{"compound": "an O vacancy near the interface of SiO2 on Si(111)", "system": "3.8 Å into the amorphous SiO2 from interface 2, at a site bonded to 2 Si", "method": "DFT (r2SCAN)", "remark": "one site in one model; one charge is only metastable; the same calculation in HSE06 missed its lab check", "thermodynamic transition level ε(+2/+1) relative to the Si valence band maximum [eV]": -0.12, "thermodynamic transition level ε(+2/0) relative to the Si valence band maximum [eV]": -1.00, "thermodynamic transition level ε(+1/0) relative to the Si valence band maximum [eV]": -1.88}